monoclinic IrRhI4Cl2 [C2] by derived from perturbation theory for the dielectric response (r2SCAN) => partial birefringence n_γ − n_β 0.277